{"compound": "AgSc3S4", "space_group": "Pm-3m", "method": "DFT (PBEsol)", "net magnetization [Bohr magnetons per atom]": 0.0}
{"compound": "Li5AgAs2", "space_group": "P3m1", "method": "hybrid DFT (HSE06)", "net magnetization [Bohr magnetons per atom]": 0.0}